MgZnS2 in Pna21, carriers: holes / HSE06 with spin-orbit coupling where it matters, at 300 K / HSE06 hole DOS mass 2.02 mₑ
BaPd5As3 in Cmcm, H interstitial defect / DFT (r2SCAN) (remark: in a cell of 36 atoms) / Eb of one added H atom -0.34 eV / effective volume of one added hydrogen atom 4.9 Å^3